Calculated properties

Compound, Space group, Case, Functional, Harmonic frequency [1/cm], Harmonic wavenumber for a supercell of 64 lattice sites with single-k-point sampling [1/cm], Harmonic vibrational wavenumber after ¹²C → ¹³C isotopic substitution of the defect's C [1/cm], Harmonic wavenumber for ²⁸Si → ³⁰Si substitution at a site 1.82 Å from the C atom of the defect [1/cm]
diamond cubic Si, Fd-3m, "Au on Si's site next to interstitial C, charge -2, Cs symmetry, local vibrational mode: the 2nd highest of 2", DFT-r2SCAN, 705, 701, 686, 701